Computed values

Crystal; Case; Theory; Remark; Standard deviation across samples of the minimum formation energy plus long-range diffusion barrier, charge +1 [eV]
interstitial H in amorphous In-Sn-Zn oxide (In:Sn:Zn = 1:1:1); Fermi level at the conduction band minimum, against ½H2; HSE06 (relaxed in HSE06); "a learned potential made the glass; the activation energy is too high, to judge by measurements on In-Ga-Zn oxides"; 0.10